At the r²SCAN+D3(BJ)-ATM level, Na3InCl6 (sodium indium chloride) (R-3, No. 148) shows a cell volume per atom of 24.8 Å^3/atom.
According to r2SCAN, cupric molybdate-III (P-1, No. 2) (under biaxial strain of -1.5% in the (010) plane) (remark: not the ground state; without LO-TO splitting) has a highest Γ-point phonon frequency of 880 cm-1.
At the r2SCAN level, Ti2PtNiGe2 (R3m) (+1% uniaxial strain along [0001]) shows a softest optical mode frequency at q = 0 (negative if unstable) of 111.8 cm-1, an average high-frequency dielectric constant of 19.29 and a n_avg (long-wavelength limit, mean over directions) of 4.392.
At the PBEsol+DMFT level, Li3NbS3Te (R3m) (-2% biaxial strain in the (0001) plane) shows a long-time d-shell moment in the paramagnet (maximum over sites) of 0.000 μ_B and a maximum short-time (τ = 0) d-shell moment of 1.669 μ_B.